Computed values

[hybrid DFT (HSE06)] orthorhombic Al2Mo3O12: calculated bandgap energy = 5.43 eV
[DFT (r2SCAN)] Ga2 Sb1 Sc5 (space group Cmcm): cell volume per atom = 21.6 A^3/atom
[r2SCAN, from the Fermi surface] FeAl3Si2 (space group Pbcn): mean plasma energy ħω_p = 2.73 eV
[r2SCAN+rVV10] Cs1 S3 Ta1 (space group P6_3mc): mass density = 4.95 g/cc, decomposition energy (negative if stable) = 13 meV per atom, atomization energy per atom = 5.03 eV atom⁻¹